aluminum nitride, O–Ca complex (O_N–Ca_Al), charge +1, spin 1/2, about C1 symmetry, nucleus: N with 4 Al at 1.85 to 1.91 Å, 2.81 Å from the atom with the most spin
functional: r2SCAN on HSE06 geometries
remark: in a test radical the isotropic part was over 25% off the all-electron value
¹⁴N isotropic hyperfine coupling constant: 4.33 MHz
¹⁴N anisotropic hyperfine constant b (A∥ = a + 2b): 3.50 MHz

gallium(III) nitride, Cd–Cd complex (Cd_Ga–Cd_Ga), charge -1, spin 1/2, about Cs symmetry, nucleus: N with 3 Ga at 1.90 to 1.92 Å and 1 Cd at 2.17 Å, 3.32 Å from the atom with the most spin
functional: r2SCAN on HSE06 geometries
remark: in a test radical the isotropic part was over 25% off the all-electron value
¹⁴N isotropic hyperfine coupling constant: 10.1 MHz
¹⁴N anisotropic hyperfine constant b (A∥ = a + 2b): 6.14 MHz

cubic boron nitride, vacancy–C complex (Vac_B–C_N), charge 0, spin 1, about C3v symmetry, nucleus: N with 4 B at 1.56 to 1.58 Å, 2.46 Å from the atom with the most spin, mean of 6 alike
functional: PBEsol on HSE06 geometries
¹⁴N isotropic hyperfine coupling constant: 2.61 MHz
¹⁴N anisotropic hyperfine constant b (A∥ = a + 2b): 1.27 MHz
¹⁴N quadrupole coupling constant e²qQ/h: 0.21 MHz
net spin within the atom's Voronoi cell: 0.041 electrons